| formula | space group | case | theory | remark | result |
|---|---|---|---|---|---|
| HfO2/nitrided SiO2 on Si(001) | - | O atom (bonded to 4 Hf at 2.04 to 2.25 Å; 4.5 Å into the amorphous HfO2 from the SiO2/HfO2 interface nearest the channel's upper face) in a stack | HSE06 hybrid DFT | one small model of the interface | IAO-derived net atomic charge q(O) in the ground state -0.74 e |
| β-Si3N4(0001) with 6.0 NH2 and 6.0 NH per nm² | - | loss peak (mostly the N-H stretch of weakly hydrogen-bonded NH bonded to two Si) in the infrared difference spectrum (after less before, reacting groups only, field normal to the surface, 20 cm-1 line width) of the step N-H* + Hf(OMe)4 → N-Hf(OMe)3* + MeOH, 1.5 nm² cell | r²SCAN+rVV10 | not checked against measurements; the product may have lower forms | per-cell reduction in infrared intensity I_IR, from peak height as a single-line equivalent 25 km/mol |
| 2×1-reconstructed (100) face of germanium with one hydrogen atom chemisorbed on every dimer atom | - | band of the Ge-H stretch of GeH bonded to three Ge (3 modes per cell) at the reacting site before the step Ge-H* + MoO2Cl2 → Ge-MoO2Cl* + HCl, slab model with a cell area of 1.3 nm² | rev-vdW-DF2 | - | intensity-weighted harmonic frequency ΣI_iω_i/ΣI_i 1966 cm⁻¹ |
| amorphous SiO2 with 4.1 OH per nm² | - | reaction O-[C8H11O2Si]* + Ru(EtCp)2 → O-Ru(EtCp)* + [C8H11O2Si]EtCp (Ru(EtCp)2 = bis(ethylcyclopentadienyl)ruthenium) at a full inhibitor layer of trimethoxy(phenyl)silane (bound by SiPh(OMe)3 + H* → SiC8H11O2* + CH4O; 2.1 per nm²), less one molecule per cell,, 1.45 nm² cell, gas at 10 Pa | transition-state theory on rev-vdW-DF2//r²SCAN+rVV10 | not checked against measurements; a higher saddle may lie on the way; from a constrained structure, not a true saddle; one patch of a glass that a learned potential made; the reference layer relaxed to a lower form; the slab has a lower form; with estimated vibrations | log10 of the site-normalised net rate (s⁻¹) at 150 °C, parallel reactions not considered -46.0; log10 of the site-normalised net rate (s⁻¹) at 250 °C, parallel reactions not considered -37.5; log10 of the site-normalised net rate (s⁻¹) at 350 °C, parallel reactions not considered -31.7 |
| 180° polarization domain wall on (21-30) in wurtzite-structure SiC | - | IDB* with kinks 2.5 u.c. apart, migration step = shift of the existing kinks, +4% biaxial strain ⊥ c | r2SCAN meta-GGA | not checked against measurements | domain wall energy per unit area 423.2 mJ/m²; ΔE‡ for a one-step displacement of the whole domain wall, per wall area 331.6 mJ/m²; polarization change from one side of the DW to the other 353.0 μC/cm² |
| transition state in the aqueous cleavage of the Si-Si bond of SiH2(SiH3)-SiH3 (a cluster model of silicon) by HF with HCl | - | 3 further explicit waters, etchant at 1 mol/L, its parts already together, direct path with no adduct; at this point: Si-F forms, Si-Si breaks and 3 H transfers | ωB97M-V/SMD//B3LYP-D4 | - | bond order (Wiberg) of the Si–Si linkage to the departing fragment 0.29; charge of the central Si in Knizia's intrinsic atomic orbital scheme 0.77 e; leaving Si atom charge (IAO) -0.06 e; forming-bond Si–F Wiberg index 0.48 |
| interstitial O in amorphous In-Ga oxide (In:Ga = 1:1) | - | mean over sites, Fermi level at the conduction band minimum, against ½O2 | HSE06 hybrid DFT | a learned potential made the glass; not checked against measurements, and a related check on crystals missed | formation energy of the defect in the 0 charge state 1.11 eV; formation energy of the defect in the -2 charge state -0.74 eV |
| zinc-blende SiGe | F-43m | interstitial Si, an ordered alloy, charge -1, spin 1/2, about C1 symmetry, nucleus: Si with 1 Si at 2.35 Å and 3 Ge at 2.41 Å, 4.34 Å from the atom with the most spin | PBEsol on HSE06 geometries | the state is in doubt; probably depends on the cell's size | N↑ − N↓ in the atom's Voronoi cell 0.030 electrons |
| gaseous MnMe(CO)2 | - | name: dicarbonyl(methyl)manganese | binary-encounter-Bethe (BEB) theory on Hartree-Fock orbitals with an ωB97M-V threshold | not checked against measurements; Hartree-Fock's electronic state may differ from DFT's | maximum total ionisation cross section by electron impact 11.4 Å²; electron ionization (EI) cross-section peak energy 87 eV |
| an isolated pair of neutral K and Lu atoms | - | lowest electronic state found, classical scattering by the repulsive part of the potential, by centre-of-mass energy | scalar-relativistic CCSD(T) | not checked against measurements | cross section for momentum transfer at an energy of 100 eV 4.36 Å²; cross section for momentum transfer at an energy of 300 eV 2.60 Å²; cross section for momentum transfer at an energy of 1000 eV 1.39 Å² |
| model 2 of the a-SiO2/a-InGaZnO4 interface with a nearby oxygen vacancy | - | site in the amorphous SiO2 film, 3.0 Å off interface 2, CN = 2 (Si) | r2SCAN meta-GGA | one site in one model; a nearby site is lower; a lower state of another sort isn't counted; the same calculation in HSE06 missed its lab check | effective correlation energy U_eff at charge state +1 -1.49 eV |
| amorphous Si2N2O | - | reaction Si-N + HBr → Si-Br + H-N of one molecule with one Si-N bond, at one 1.75 Å bond picked as typical, with the attacked Si bonded to 2 O and 2 N, and the leaving N to 3 Si at angles of 131° and 132° to the bond | PBE0-D3(BJ) on r²SCAN+rVV10 geometries | the same calculation in r2SCAN+rVV10 missed its lab check on reaction energies; a learned potential made the glass | Δ_rE relative to the infinitely separated molecule and glass, negative if exoergic 1.55 eV |
| D022 Al3Ta | - | r²SCAN geometry | r2SCAN meta-GGA | - | (ρ₀λ)_a, constant mean free path 65.5 ×10⁻¹⁶ Ω m²; product of bulk resistivity and electron mean free path for current along c, with constant mean free path 48.5 ×10⁻¹⁶ Ω m²; ρ·λ (constant-MFP model, with ρ taken as 3/Tr σ) 58.7 ×10⁻¹⁶ Ω m² |
| cubic InAs | F-43m | interstitial sodium at an intrinsic stacking fault on the (111) plane, +1 charge state, referenced to its preferred bulk site on the energetically favored side of the polar fault | r²SCAN (VASP) | not checked against measurements; uncertain by about 0.005 eV from the potential step across the fault | relative defect energy ΔE at a site with 4 indium and 6 arsenic neighbours, 11.9 Å from the fault mid-plane on the cation-face side 0.104 eV; defect site energy at a distance of 12.8 Å from the central plane of the fault in the anion-face direction (coordination: 4 In, 6 As) 0.132 eV |
| the aqueous cleavage of the B-N bond of B(NH2)(OH)-NHB(NH2)2 (a cluster model of boron nitride) by F⁻ | - | 3 further explicit waters, etchant at 1 mol/L, associative path | DLPNO-CCSD(T)/CBS//B3LYP-D4 plus ωB97M-V/SMD solvation | this method missed its lab check | Gibbs free energy of the reactant complex relative to the separated reactants at 25 °C 35.6 kJ/mol; G_rel of the 1st TS (forming B–F bond, 25 °C, zero at separated reactants) 85.5 kJ/mol; ΔG(INT1, adduct) at 25 °C relative to separated reactants 71.8 kJ/mol; free energy of the hydrogen-transfer transition state TS2 with respect to the isolated reactants at 25 °C 94.3 kJ/mol; second-intermediate free energy referenced to the free reactants (adduct, 25 °C) 89.9 kJ/mol; TS3 free energy vs. free reactants (B-N bond rupture, 25 °C) 100.6 kJ/mol |
| a-As2Se3 | - | reaction As-Se + H2O → As-OH + H-Se of one molecule with one As-Se bond, a single typical 2.5 Å bond between the attacked As (bound to 3 Se) and the leaving Se (bound to 2 As, bond angle 88°) | PBE0-D3(BJ) on r²SCAN+rVV10 geometries | barely checked against measurements; a learned potential made the glass; probably about 0.2 eV too low, to judge by coupled cluster on molecules; the attacked bond doesn't fully break | reaction barrier measured from the free molecule and the empty glass 1.43 eV; activation energy relative to the molecule's lowest-energy state next to the bond 1.34 eV |